DFT results

sodium palladium arsenide (NaPd6As4) (P-6m2, no. 187) | DFT (r2SCAN) | net spin moment: 0.00 μB per atom
lanthanum tin oxide (LaSnO) (P4/nmm, no. 129) | hybrid DFT (HSE06) | net spin moment: 0.00 μB per atom
TbCd3 intermetallic (P63/mmc, no. 194) | DFT (r2SCAN) (remark: 4f moments left out) | net spin moment: 0.00 μB per atom
disodium peroxide (P-62m, no. 189) | r²SCAN+rVV10 | net spin moment: 0.00 μB per atom
calcium gold germanide (Ca4Au5Ge3) (Cm, no. 8) | DFT (r2SCAN) | net spin moment: 0.00 μB per atom
Li2Mg3Si2 (R3m) | DFT (r2SCAN) | net spin moment: 0.00 μB per atom
niobium cobalt carbide (Nb3Co3C) (Fd-3m, no. 227) | DFT (r2SCAN) | net spin moment: 0.63 μB per atom
Sr16Ge15NbO48 (Fm-3m, no. 225) | hybrid DFT (HSE06) | net spin moment: 0.00 μB per atom
barium gadolinium oxide (BaGdO2) (R-3m, no. 166) | BEEF-vdW (remark: the magnetic order is undecided) | net spin moment: 0.00 μB per atom
NaCHN4·H2O (Pmma) | r²SCAN+rVV10 | net spin moment: 0.00 μB per atom
CaTi63 intermetallic (Fmm2, no. 42) | DFT (r2SCAN) | net spin moment: 0.00 μB per atom
Hf9S17 (P3m1) | DFT (r2SCAN) (remark: the magnetic order is undecided) | net spin moment: 0.04 μB per atom
SrWN3 (C2/c) | r²SCAN+rVV10 | net spin moment: 0.00 μB per atom
SrAl2Ge2O8 (C2/c) | DFT (r2SCAN) | net spin moment: 0.00 μB per atom
VCo2Ni intermetallic (P4/mmm, no. 123) | DFT (r2SCAN) | net spin moment: 0.22 μB per atom
hafnium nitride (Hf3N2) (P63mc, no. 186) | DFT (r2SCAN) | net spin moment: 0.00 μB per atom
SnGe7O16 (Pmmm) | hybrid DFT (HSE06) | net spin moment: 0.00 μB per atom
tantalum aluminum boride (TaAlB4) (P6/mmm, no. 191) | DFT (r2SCAN) | net spin moment: 0.00 μB per atom
scandium titanium antimonide (ScTiSb) (I4/mmm, no. 139) | r²SCAN+rVV10 | net spin moment: 0.00 μB per atom
ZrSn3 intermetallic (Pm-3m, no. 221) | r²SCAN+rVV10 | net spin moment: 0.00 μB per atom
molybdenum mononitride (P63/mmc, no. 194) | DFT (PBEsol) | net spin moment: 0.00 μB per atom
monoclinic Cu2SiS3 (Cc) | r²SCAN+rVV10 | net spin moment: 0.00 μB per atom
Zn2SeO5 (C2/c, no. 15) | DFT (r2SCAN) | net spin moment: 0.00 μB per atom
Bi4GeSe7 (P-3m1, no. 164) | r²SCAN+rVV10 | net spin moment: 0.00 μB per atom